GGA-PBEsol gives Ga6Sr (101) [P4/nbm] (4.8 Å film) (remark: doubtful: the cells may differ in a second way, such as a distortion that only some of them made, so their differences needn't come from the stated change) a surface energy of 0.70 J/m². r²SCAN predicts that CoFeTi2Sb2 [I-42d] has a density of states within about 0.4 eV of the Fermi level of 0.356 states/eV per atom, a spin polarisation near the Fermi level of -72.90 % and a largest spin moment on one atom of 1.839 μB.